First-principles data

Compound & Symmetry & Theory & Formation energy [eV per atom] \\
\hline
Mo$_3$Rh$_2$Pt & P3m1 & LDA & -0.04 \\